{"compound": "Ga4SiO4", "space_group": "I-4", "method": "DFT-PBEsol", "lowest optical phonon at the zone centre (negative if imaginary) [cm⁻¹]": 116.1, "mean electronic relative permittivity": 6.010, "long-wavelength refractive index (mean over directions)": 2.451}